Simulation summary

[r2SCAN] monoclinic YCuZn (C2/m, #12): electronic DOS at the Fermi energy = 0.58 per eV per atom
[r²SCAN+rVV10] Y6Bi2Sb3Te (C2/m): electronic DOS at the Fermi energy = 0.19 per eV per atom
[r2SCAN] orthorhombic Sr2PdPtGa4 (Amm2, #38): electronic DOS at the Fermi energy = 0.44 per eV per atom
[r2SCAN] NdMg5Ni (Cmcm): electronic DOS at the Fermi energy = 0.40 per eV per atom
[r2SCAN] Ba4LaPt3O12 (C2/m): electronic DOS at the Fermi energy = 0.41 per eV per atom
[r2SCAN] hexagonal terbium(III) hydride: electronic DOS at the Fermi energy = 0.004 per eV per atom
[r²SCAN+rVV10] La6NiSb2 (P-62m): electronic DOS at the Fermi energy = 0.83 per eV per atom
[r2SCAN] orthorhombic Y2NiSb (Amm2, #38): electronic DOS at the Fermi energy = 0.54 per eV per atom
[r²SCAN+rVV10] tetragonal La2Sb (I4/mmm, #139): electronic DOS at the Fermi energy = 0.91 per eV per atom
[r2SCAN] hexagonal Ca3Mg2Ag3 (P63/mcm, #193): electronic DOS at the Fermi energy = 0.57 per eV per atom
[r2SCAN] ScNiAu2 (I-4m2): electronic DOS at the Fermi energy = 0.32 per eV per atom
[r2SCAN] tetragonal Sc5Co4Ir (P4/mmm, #123): electronic DOS at the Fermi energy = 0.25 per eV per atom
[r2SCAN] tetragonal TiRh4Zn2Sn (P4/mmm, #123): electronic DOS at the Fermi energy = 0.30 per eV per atom
[r2SCAN] orthorhombic Nb3VRu2 (Cmmm, #65): electronic DOS at the Fermi energy = 0.43 per eV per atom
[r2SCAN] tetragonal La2Ru5Ga9 (I4/mmm, #139): electronic DOS at the Fermi energy = 0.25 per eV per atom
[r²SCAN+rVV10] triclinic PdClF3 (P1, #1): electronic DOS at the Fermi energy = 0.27 per eV per atom
[r2SCAN] rhombohedral AgZr3S6 (R-3, #148): electronic DOS at the Fermi energy = 0.32 per eV per atom
[r2SCAN] tetragonal Zr4PdAl (I422, #97): electronic DOS at the Fermi energy = 1.05 per eV per atom
[r2SCAN] SrAlSi (P-6m2): electronic DOS at the Fermi energy = 0.41 per eV per atom
[r2SCAN] monoclinic Hf2Mn7 (C2/m, #12): electronic DOS at the Fermi energy = 0.82 per eV per atom
[r2SCAN] orthorhombic Zr2CoN (Cmcm, #63): electronic DOS at the Fermi energy = 0.41 per eV per atom
[r2SCAN] rhombohedral Cu3Cr9Se16 (R3m, #160): electronic DOS at the Fermi energy = 0.27 per eV per atom
[r2SCAN] orthorhombic Sc6InSi2 (Immm, #71): electronic DOS at the Fermi energy = 0.68 per eV per atom
[r2SCAN] orthorhombic Ca2Ir3Al9 (Cmcm, #63): electronic DOS at the Fermi energy = 0.33 per eV per atom